Calculated properties

Task: estimate the M06-HF result for MgSnPSb (space group I212121) (on the lattice of MgSnPAs).
Answer: calculated smallest direct gap 4.968 eV

Q: What does HSEsol give for Mo2GaC MAX phase (space group P63/mmc)?
A: The volume is 13 Å³/atom.

Q: What does PET-MAD-S 1.6 (machine-learned potential) give for Cd7S4Te3 (space group Imm2)?
A: The bulk modulus is 48 GPa.

Task: estimate the optB88-vdW+U result for Cd3S2Te2Zn (space group P3m1) (at 3 GPa).
Answer: volume 27 Å³/atom